DFT results

compound  space group  functional  formation energy [eV per atom]
GeSiO4  C2  PBE+D3(BJ)  -2.10